Computed values

trigonal BeBaAsH (P3m1); SevenNet-l3i5 (machine-learned potential); shear modulus (Hill average) 27.30 GPa; Young's modulus (Hill average) 70.70 GPa; elastic constant C11 113.6 GPa; elastic constant C12 44.50 GPa; elastic constant C13 37.42 GPa; elastic constant C33 69.08 GPa
tetragonal PtIrSc$_2$ (P4/mmm); MACE-MPA-0 (machine-learned potential); shear modulus (Hill average) 47.70 GPa; Young's modulus (Hill average) 129.6 GPa; elastic constant C11 192.4 GPa; elastic constant C12 129.2 GPa; elastic constant C13 136.9 GPa; elastic constant C33 178.6 GPa
rhombohedral Au$_3$Na$_2$KAsP (R3m); r2SCAN; shear modulus (Hill average) 13.59 GPa; Young's modulus (Hill average) 36.04 GPa; energy of mixing from KNa2Au3As2 and KNa2Au3P2 in the R-3m structure 0.218 meV/atom; Poisson's ratio (Hill average) 0.326; longitudinal speed of sound in a polycrystal 2.778 km/s; transverse speed of sound in a polycrystal 1.413 km/s
monoclinic Ni$_4$Pt$_3$Co$_2$ (C2/m); EAM (force field); shear modulus (Hill average) 57.61 GPa; Young's modulus (Hill average) 157.9 GPa; Poisson's ratio (Hill average) 0.370; longitudinal speed of sound in a polycrystal 4.396 km/s; transverse speed of sound in a polycrystal 1.994 km/s; elastic Debye temperature 292.8 K
tetragonal AuPt (P4/mmm); r2SCAN (remark: doubtful); shear modulus (Hill average) 34.73 GPa; Young's modulus (Hill average) 98.68 GPa; Poisson's ratio (Hill average) 0.420; longitudinal speed of sound in a polycrystal 3.570 km/s; transverse speed of sound in a polycrystal 1.322 km/s; elastic Debye temperature 175.9 K
tetragonal Ni$_4$IrSc$_5$ (P4/mmm); MACE-MPA-0 (machine-learned potential); shear modulus (Hill average) 48.58 GPa; Young's modulus (Hill average) 128.1 GPa; elastic constant C11 192.0 GPa; elastic constant C12 80.74 GPa; elastic constant C13 82.08 GPa; elastic constant C33 186.1 GPa
hexagonal Ba$_3$As$_2$Bi (P-62m); r2SCAN; shear modulus (Hill average) 15.19 GPa; Young's modulus (Hill average) 39.43 GPa; elastic constant C11 53.61 GPa; elastic constant C12 28.03 GPa; elastic constant C13 19.20 GPa; elastic constant C33 53.29 GPa
trigonal Zn$_4$Cd$_4$S$_3$Se$_5$ (P3m1); PET-MAD-S 1.6 (machine-learned potential); shear modulus (Hill average) 20.44 GPa; Young's modulus (Hill average) 54.85 GPa; elastic constant C11 84.36 GPa; elastic constant C12 44.31 GPa; elastic constant C13 38.96 GPa; elastic constant C33 109.2 GPa
hexagonal Co$_3$Ti$_2$Ge (P6$_3$/mmc); SevenNet-0 (machine-learned potential); shear modulus (Hill average) 57.82 GPa; Young's modulus (Hill average) 157.8 GPa; elastic constant C11 283.4 GPa; elastic constant C12 140.8 GPa; elastic constant C13 146.4 GPa; elastic constant C33 308.9 GPa
monoclinic Li$_3$NaH$_4$Se$_4$ (P2); PET-OMAD-S (machine-learned potential); shear modulus (Hill average) 4.56 GPa; Young's modulus (Hill average) 12.52 GPa; highest zone-centre vibration of the computed cell 2248 cm⁻¹; Poisson's ratio (Hill average) 0.372; longitudinal speed of sound in a polycrystal 2.905 km/s; transverse speed of sound in a polycrystal 1.313 km/s
tetragonal Ru$_3$W (I4/mmm); MACE-MPA-0 (machine-learned potential); shear modulus (Hill average) 154.1 GPa; Young's modulus (Hill average) 397.9 GPa; elastic constant C11 465.3 GPa; elastic constant C12 240.2 GPa; elastic constant C13 245.9 GPa; elastic constant C33 468.7 GPa
orthorhombic ordered Hg$_{0.25}$Zn$_{0.75}$S (Amm2); PBEsol; shear modulus (Hill average) 26.95 GPa; Young's modulus (Hill average) 71.93 GPa; Poisson's ratio (Hill average) 0.335; longitudinal speed of sound in a polycrystal 4.537 km/s; transverse speed of sound in a polycrystal 2.262 km/s; elastic Debye temperature 275.2 K
tetragonal Be$_2$GeSiP$_4$ (I-4); MACE-MPA-0+D3(BJ) (machine-learned potential); shear modulus (Hill average) 54.17 GPa; Young's modulus (Hill average) 137.6 GPa; elastic constant C11 144.2 GPa; elastic constant C12 76.77 GPa; elastic constant C13 77.85 GPa; elastic constant C33 141.9 GPa
tetragonal MnVZr$_2$Ge$_2$ (P-4m2); PET-OMat-S (machine-learned potential); shear modulus (Hill average) 62.38 GPa; Young's modulus (Hill average) 162.4 GPa; elastic constant C11 174.3 GPa; elastic constant C12 140.5 GPa; elastic constant C13 87.65 GPa; elastic constant C33 248.9 GPa
triclinic Ni$_4$Pt$_7$ (P-1); MEAM (force field); shear modulus (Hill average) 68.85 GPa; Young's modulus (Hill average) 189.1 GPa; Poisson's ratio (Hill average) 0.373; longitudinal speed of sound in a polycrystal 4.384 km/s; transverse speed of sound in a polycrystal 1.973 km/s; elastic Debye temperature 277.1 K
orthorhombic PtHf$_2$Si$_3$ (Fmmm); PET-OMat-S (machine-learned potential); shear modulus (Hill average) 39.72 GPa; Young's modulus (Hill average) 109.9 GPa; highest zone-centre vibration of the computed cell 500.9 cm⁻¹; Poisson's ratio (Hill average) 0.384; longitudinal speed of sound in a polycrystal 4.475 km/s; transverse speed of sound in a polycrystal 1.945 km/s
tetragonal CoIr$_2$Ru (P4/mmm); r2SCAN (remark: doubtful); shear modulus (Hill average) 190.8 GPa; Young's modulus (Hill average) 474.9 GPa; elastic constant C11 609.1 GPa; elastic constant C12 105.6 GPa; elastic constant C13 224.0 GPa; elastic constant C33 461.0 GPa
hexagonal Ni$_6$ZrSi$_4$ (P-6m2); PET-OMat-S (machine-learned potential); shear modulus (Hill average) 77.88 GPa; Young's modulus (Hill average) 204.7 GPa; elastic constant C11 273.4 GPa; elastic constant C12 139.2 GPa; elastic constant C13 135.6 GPa; elastic constant C33 281.8 GPa
RhCo2Ni (I4/mmm); SevenNet-l3i5 (machine-learned potential); shear modulus (Hill average) 93.38 GPa; Young's modulus (Hill average) 248.3 GPa; elastic constant C11 314.8 GPa; elastic constant C12 241.5 GPa; elastic constant C13 190.5 GPa; elastic constant C33 314.4 GPa
monoclinic In$_3$ZnEu$_2$ (Cm); PET-OMat-S (machine-learned potential); shear modulus (Hill average) 25.11 GPa; Young's modulus (Hill average) 62.41 GPa; highest zone-centre vibration of the computed cell 154.4 cm⁻¹; energy of mixing from EuIn2 and EuZn2 in the Imma structure -11.85 meV/atom; Poisson's ratio (Hill average) 0.242; longitudinal speed of sound in a polycrystal 3.187 km/s
tetragonal Zn$_2$Ca$_2$Sr (P4/mbm); PET-OMAD-S (machine-learned potential) (remark: doubtful: it relaxed to a cell whose proportions differ from the given one's by over 8%); shear modulus (Hill average) 10.47 GPa; Young's modulus (Hill average) 27.80 GPa; elastic constant C11 43.36 GPa; elastic constant C12 17.83 GPa; elastic constant C13 24.13 GPa; elastic constant C33 27.86 GPa
PdPt3Ge2 (Pmc21); MACE-MPA-0 (machine-learned potential) (remark: doubtful: it relaxed to a cell whose proportions differ from the given one's by over 8%); shear modulus (Hill average) 19.89 GPa; Young's modulus (Hill average) 57.35 GPa; Poisson's ratio (Hill average) 0.442; longitudinal speed of sound in a polycrystal 3.605 km/s; transverse speed of sound in a polycrystal 1.164 km/s; elastic Debye temperature 157.3 K
Y2SiS (I41/amd); PET-OMAD-S (machine-learned potential); shear modulus (Hill average) 49.82 GPa; Young's modulus (Hill average) 122.8 GPa; elastic constant C11 194.4 GPa; elastic constant C12 18.66 GPa; elastic constant C13 18.22 GPa; elastic constant C33 190.6 GPa
rhombohedral Sn$_4$Ti$_6$Y (R-3m); PET-OMat-S (machine-learned potential); shear modulus (Hill average) 38.40 GPa; Young's modulus (Hill average) 101.6 GPa; elastic constant C11 148.4 GPa; elastic constant C12 73.66 GPa; elastic constant C13 51.36 GPa; elastic constant C33 213.8 GPa
monoclinic Bi$_3$RuMnP (Pm); MACE-MPA-0 (machine-learned potential) (remark: not the ground state); shear modulus (Hill average) 23.37 GPa; Young's modulus (Hill average) 61.66 GPa; highest zone-centre vibration of the computed cell 293.4 cm⁻¹; energy of mixing from MnRuP4 and MnRuBi4 in the P2/m structure 65.97 meV/atom; Poisson's ratio (Hill average) 0.319; longitudinal speed of sound in a polycrystal 3.005 km/s
rhombohedral ZnZr$_2$N (R-3m); PET-OMat-S (machine-learned potential); shear modulus (Hill average) 71.36 GPa; Young's modulus (Hill average) 178.0 GPa; elastic constant C11 249.3 GPa; elastic constant C12 70.11 GPa; elastic constant C13 67.37 GPa; elastic constant C33 166.3 GPa
tetragonal Pd$_{12}$WV$_2$ (I4/m); PET-OMat-S (machine-learned potential); shear modulus (Hill average) 67.84 GPa; Young's modulus (Hill average) 181.2 GPa; elastic constant C11 258.2 GPa; elastic constant C12 120.9 GPa; elastic constant C13 164.2 GPa; elastic constant C33 240.4 GPa
LaTl5S4 (C2/m); PET-OMat-S (machine-learned potential); shear modulus (Hill average) 10.09 GPa; Young's modulus (Hill average) 24.14 GPa; Poisson's ratio (Hill average) 0.196; longitudinal speed of sound in a polycrystal 2.020 km/s; transverse speed of sound in a polycrystal 1.242 km/s; elastic Debye temperature 127.6 K
trigonal In$_3$SeF$_7$ (P3m1); rVV10; shear modulus (Hill average) 7.90 GPa; Young's modulus (Hill average) 20.66 GPa; elastic constant C11 66.79 GPa; elastic constant C12 23.63 GPa; elastic constant C13 3.78 GPa
spinel cadmium indate; r2SCAN; shear modulus (Hill average) 47.63 GPa; Young's modulus (Hill average) 129.0 GPa; elastic constant C11 188.4 GPa; elastic constant C12 127.3 GPa; elastic constant C44 64.14 GPa; Poisson's ratio (Hill average) 0.354
cubic Bi$_4$AuAg$_3$Sr$_4$ (P-43m); r2SCAN; shear modulus (Hill average) 18.81 GPa; Young's modulus (Hill average) 49.41 GPa; energy of mixing from SrAuBi and SrAgBi in the F-43m structure 2.007 meV/atom; Poisson's ratio (Hill average) 0.314; longitudinal speed of sound in a polycrystal 2.991 km/s; transverse speed of sound in a polycrystal 1.558 km/s
monoclinic GaIn$_2$Ag$_3$Se$_6$ (C2); PET-OMat-S (machine-learned potential); shear modulus (Hill average) 15.11 GPa; Young's modulus (Hill average) 40.84 GPa; Poisson's ratio (Hill average) 0.351